Calculated properties

Q: What does r2SCAN-D4//ωB97X-D3(BJ) give for the gas-phase dissociative ionization e⁻ + MnCp(CO)2(NH3) → MnCp(CO)(NH3)⁺ + CO + 2 e⁻ (remark: not checked against measurements; a ground state's spin is unsure)?
A: The thermochemical onset at 0 K is 8.15 eV.

Q: What does ωB97M-V//ωB97X-D3(BJ) give for the gas-phase dissociative ionization e⁻ + Sc(vinyl)3 → Sc(vinyl)2⁺ + C2H3 + 2 e⁻ (remark: not checked against measurements)?
A: The thermochemical onset at 0 K is 9.13 eV.

Task: estimate the ωB97M-V//ωB97X-D3(BJ) result for the gas-phase dissociative ionization e⁻ + NbF5(PMe3) → NbF4(PMe3)⁺ + F + 2 e⁻ (remark: not checked against measurements).
Answer: thermochemical onset at 0 K 12.04 eV

Q: What does CCSD(T)//ωB97X-D3(BJ) give for the gas-phase dissociative ionization e⁻ + SiF3(OtBu) → SiF2(OtBu) + F⁺ + 2 e⁻ (remark: not checked against measurements)?
A: The thermochemical onset at 0 K is 24.45 eV.

Task: estimate the B2GP-PLYP-D3(BJ)//ωB97X-D3(BJ) result for the gas-phase dissociative ionization e⁻ + TiEt4 → TiEt3⁺ (rearranged) + C2H5 + 2 e⁻ (remark: not checked against measurements).
Answer: thermochemical onset at 0 K 7.96 eV

Q: What does ωB97M-V//ωB97X-D3(BJ) give for the gas-phase ion-pair formation e⁻ + CrO2(OH)(OtBu) → CrO2(OtBu)⁺ + OH⁻ + e⁻ (remark: not checked against measurements)?
A: The thermochemical onset at 0 K is 11.13 eV.

Q: What does ωB97M-V//ωB97X-D3(BJ) give for the gas-phase dissociative ionization e⁻ + Hf(NMe2)(OH)3 → Hf(OH)3 + NMe2⁺ (rearranged) + 2 e⁻ (remark: not checked against measurements)?
A: The thermochemical onset at 0 K is 9.73 eV.

Q: What does CCSD(T)//ωB97X-D3(BJ) give for the gas-phase dissociative electron attachment e⁻ + SiCl3(NEt2) → SiCl2(NEt2) + Cl⁻ (remark: not checked against measurements)?
A: The thermochemical onset at 0 K is 1.23 eV.

Task: estimate the PBE0-D3(BJ)//ωB97X-D3(BJ) result for the gas-phase ion-pair formation e⁻ + Zr(NHMe)(NMe2)3 → Zr(NHMe)(NMe2)2⁺ + NMe2⁻ + e⁻ (remark: not checked against measurements).
Answer: thermochemical onset at 0 K 8.42 eV

Q: What does ωB97M-V//ωB97X-D3(BJ) give for the gas-phase ion-pair formation e⁻ + MnCp(CO)2(NH3) → Mn(CO)2(NH3)⁺ + Cp⁻ + e⁻ (remark: not checked against measurements)?
A: The thermochemical onset at 0 K is 7.40 eV.

Q: What does PBE0-D3(BJ)//ωB97X-D3(BJ) give for the gas-phase dissociative electron attachment e⁻ + BMe2(CH2SiMe3) → BMe2 + CH2SiMe3⁻ (remark: not checked against measurements)?
A: The thermochemical onset at 0 K is 3.65 eV.

Task: estimate the B2GP-PLYP-D3(BJ)//ωB97X-D3(BJ) result for the gas-phase dissociative electron attachment e⁻ + La(NH2)(NMe2)2 → La(NMe2)2 + NH2⁻ (remark: not checked against measurements).
Answer: thermochemical onset at 0 K 3.28 eV

Task: estimate the CCSD(T)//ωB97X-D3(BJ) result for the gas-phase dissociative ionization e⁻ + ZrCl4(NH3) → ZrCl3(NH3) + Cl⁺ + 2 e⁻ (remark: not checked against measurements).
Answer: thermochemical onset at 0 K 17.69 eV

Q: What does ωB97M-V//ωB97X-D3(BJ) give for the gas-phase dissociative ionization e⁻ + NbCl5(SMe2) → NbCl5 + Me2S⁺ + 2 e⁻ (remark: not checked against measurements)?
A: The thermochemical onset at 0 K is 9.43 eV.

Q: What does B2GP-PLYP-D3(BJ)//ωB97X-D3(BJ) give for the gas-phase ion-pair formation e⁻ + LaCp2(SiH3) → LaCp2⁺ + SiH3⁻ + e⁻ (remark: not checked against measurements)?
A: The thermochemical onset at 0 K is 5.99 eV.

Task: estimate the PBE0-D3(BJ)//ωB97X-D3(BJ) result for the gas-phase dissociative ionization e⁻ + Fe(CO)4(PMe3) → Fe(CO)4⁺ + PMe3 + 2 e⁻ (remark: not checked against measurements; the double hybrid and the other functionals disagree; a ground state's spin is unsure).
Answer: thermochemical onset at 0 K 9.38 eV